| Formula | Symmetry | System | Theory | Longest Pd bond length in the first coordination shell [Å] | Strain along the (001) plane normal [%] |
|---|---|---|---|---|---|
| Y<sub>2</sub>Pt<sub>3</sub>Pd<sub>3</sub> | No. 47 | biaxially strained by +3% in the (001) plane | r2SCAN | 2.970 | -3.686 |